Calculated properties

At the HSE06 level, one F atom replacing one O atom in amorphous In-Zn oxide (In:Zn atomic ratio 5:1) (at an O site with original In–O bond lengths of 2.04, 2.11 and 2.15 Å) (remark: a learned potential made the glass; not checked against measurements; one site in one model) shows a reaction energy of filling the O vacancy (negative if favourable) (from ½F2, charge 0 when empty and +1 when filled, Fermi level at the conduction band minimum) of -4.80 eV and a reaction energy of filling the O vacancy (negative if favourable) (from ½F2, charge +2 when empty and +1 when filled, Fermi level at the conduction band minimum) of -4.23 eV. According to r2SCAN, the I2 stacking fault on (0001) in a random wurtzite Ga0.75In0.25N alloy (no solute enrichment or depletion) has an expansion normal to the fault of 0.016 Å. At the r2SCAN+rVV10 level, a 6-atom Cu cluster on bare bixbyite In2O3(111) (most stable configuration found, no reaction with the surface) (remark: this method missed its lab check) shows a binding energy per atom against isolated adatoms (positive if bound) of 0.22 eV, an energy to detach one atom as an isolated adatom of 0.51 eV, an energy per atom relative to the bulk metal of 1.06 eV, a binding energy per atom against free atoms (positive if bound) of 3.08 eV and an energy to split into adsorbed clusters of 3 and 3 atoms of 0.70 eV. According to transition-state theory on optB88-vdW//r2SCAN+rVV10, the reaction RuCp2 → C10H9Ru* + H* (by C-H scission, on the surface's metal atoms; RuCp2 = bis(cyclopentadienyl)ruthenium) on clean (100)-oriented TiN surface (1.16 nm² periodic slab, gas held at 10 Pa) (remark: r2SCAN+rVV10 missed its lab check on sticking probabilities; a structure isn't fully relaxed; assumes that the H is carried off) has a log10 of the net rate per site in s⁻¹, ignoring competing reactions (150 °C) of -6.7, a log10 of the net rate per site in s⁻¹, ignoring competing reactions (250 °C) of -5.4, a log10 of the net rate per site in s⁻¹, ignoring competing reactions (350 °C) of -4.4 and a log10 of the net rate per site in s⁻¹, ignoring competing reactions (450 °C) of -3.7. According to r2SCAN+rVV10, the etch step (*Si)SiF3 + HF(g) → *SiH + SiF4(g) (HF breaking the last Si-Si back bond; once the site has reacted with 2 HF) on Si0.5Ge0.5(100)-(2×1), with one H on each dimer atom (at a site where one Si atom starts bonded to F at 1.58, F at 1.59, F at 1.59, Si at 2.33 Å, 1.22 nm² cell) (remark: one random arrangement of the alloy) has a zero-point correction to the activation barrier (from the adsorbed state) of -0.12 eV, a zero-point correction to the transition-state energy (relative to the separated reactants) of -0.06 eV, a zero-point correction to the adsorption energy before reaction of 0.06 eV and a zero-point correction to the reaction energy (from the separated reactants to the separated products) of 0.02 eV. At the B2GP-PLYP-D3(BJ)//ωB97X-D3(BJ) level, the gas-phase dissociative electron attachment e⁻ + ZnMe(OPh) → Zn(OPh)⁻ + CH3 (remark: not checked against measurements) shows a thermochemical threshold energy at 0 K of 0.93 eV. At the r2SCAN with HSE06 band edges level, a Ru interstitial defect (Ruᵢ) in CaF₂ (calcium fluoride) (space group Fm3̄m) (remark: a lower state may be missing; a further charge may be stable; the carriers may be the host's own; a charge may not be stable) shows a highest stable charge of 4 e. According to B2GP-PLYP-D3(BJ)//ωB97X-D3(BJ), the gas-phase dissociative electron attachment e⁻ + V(OMe)2 → V(OMe) + OCH3⁻ (remark: not checked against measurements) has a thermochemical threshold energy at 0 K of 3.45 eV. According to CCSD(T)//ωB97X-D3(BJ), the gas-phase dissociative electron attachment e⁻ + ZnEt(OH) → Zn(OH) + C2H5⁻ (remark: not checked against measurements) has a thermochemical threshold energy at 0 K of 3.34 eV. At the B2GP-PLYP-D3(BJ)//ωB97X-D3(BJ) level, the gas-phase ion-pair formation e⁻ + F2 → F⁺ + F⁻ + e⁻ (parent molecule: fluorine) (remark: not checked against measurements) shows a thermochemical threshold energy at 0 K of 15.34 eV. According to HSE06, a complex of a C-for-N substitution and an O interstitial defect (C_N–Oᵢ) in β-silicon nitride (charge 0, spin 1/2, on the N site with 3 Si at a mean 1.74 Å, about Cs symmetry, nucleus: Si with 3 N at 1.72 to 1.73 Å and 1 C at 1.89 Å, 2.54 Å from the atom with the most spin, mean of 2 alike) (remark: the isotropic part lacks core polarization) has a principal ²⁹Si hyperfine value (smallest in size) of -102 MHz, a principal ²⁹Si hyperfine value (middle in size) of -103 MHz and a principal ²⁹Si hyperfine value (largest in size) of -134 MHz. At the RPBE ΔSCF on r2SCAN+rVV10 geometries level, an O atom (bonded to 3 Ru of the surface; one of 2 alike) of reacted RuO4 (split into O2Ru (on Ru) and 2 × O (on Ru)) on (0001) face of ruthenium with 25% of its hcp hollows filled by oxygen in a 2×2 superstructure (adsorbed at a surface density of 0.99 × 10¹⁴ per cm²) (remark: not checked against measurements; other products may be lower) shows a core-level O 1s binding-energy shift (relative to O bonded to Ru in gaseous RuO4, after adding the adsorbate-free surface's work function) of -4.04 eV. According to ωB97X-D3(BJ), the vapor-phase conversion of WOCl₄ and CO to WCl₄ and CO₂ via oxygen transfer has a Hirshfeld charge on the W in the first product of 0.48 e, a C-O distance (new bond in the second product) of 1.16 Å, a C-O Mayer bond order (new bond in the second product) of 2.11 and a Hirshfeld charge on the C in the second product of 0.35 e. According to RPBE on r2SCAN+rVV10 geometries, one Cu atom on free-standing monolayer 1H-WS2 with one S vacancy in the upper face (remark: not checked against measurements) has a barrier to pass through the sheet from where it lands (from above) of 5.84 eV and a barrier to pass through the sheet from where it lands (from below) of 4.61 eV. According to ωB97X-D3(BJ), the gas-phase ligand exchange SiH(N(CH3)2)3 + AlH3 → SiH2(N(CH3)2)2 + AlH2(N(CH3)2) has an activation entropy at 298 K and 1 bar (from separated reactants, singlet path) of -186.8 J/(mol K) and a zero-point contribution to the activation enthalpy (from separated reactants, singlet path) of 21.2 kJ/mol. At the r2SCAN+rVV10 level, the band of the antisymmetric deformation of SiH3 bonded to O (2 modes per cell) at the reacting site before the step O-SiH3* + H2O → O-SiH2(OH)* + H2 (earlier: SiH3(NiPr2) binds at O-H and loses NiPr2 as HNiPr2) on α-cristobalite SiO2(101) with 4.9 single silanols per nm² (1.6 nm² cell) (remark: such values missed their lab check in r2SCAN+rVV10) shows a harmonic wavenumber of the band's lowest mode of 957 cm-1, a harmonic wavenumber of the band's highest mode of 971 cm-1, a harmonic wavenumber (as seen by a field normal to the surface) of 957 cm-1 and a harmonic wavenumber (as seen by a field parallel to the surface) of 964 cm-1.